First-principles data

formula, space group, case, theory, density of states N(E) averaged over approximately E_F ± 0.2 eV [states/eV per atom]
millerite (NiS), -, -, optB86b-vdW, 0.463
ordered AlP0.5As0.5, "R-3m, No. 166", "(11-20) surface, 12.7 Å film", DFT-r2SCAN, 0.279
fcc Ca, Fm-3m, "(110) surface, 11.7 Å film", PBE+D3(BJ), 1.465
CdSnS2, P4/mmm, -, DFT-PBE, 0.182